{"formula": "Ga on Hf's site near the interface of amorphous HfO2 on amorphous In3GaZn2O8", "case": "5.8 Å into the amorphous HfO2 from interface 1, at a site bonded to 6 O", "xc": "DFT-HSE06", "remark": "one site in one model; a metastable level; this method missed its lab check; includes rebonding", "vertical level above valence band of amorphous In3GaZn2O8 (charge 0 to -1) [eV]": 2.54, "relaxation energy after the vertical transition (charge 0 to -1) [eV]": 2.18, "mass-weighted displacement ΔQ between the charge states (0/-1) [amu^½ Å]": 9.5}